CH$_2$C(CH$_2$)CHO* on Ru(0001) was studied in rev-vdW-DF2, where its Bader charge on the adsorbate (net) equals -0.78 e, its adsorption-induced work function change at a coverage of one adsorbate per 1.02 nm² equals -0.48 eV and its highest harmonic vibrational frequency of the adsorbate equals 3068 cm⁻¹.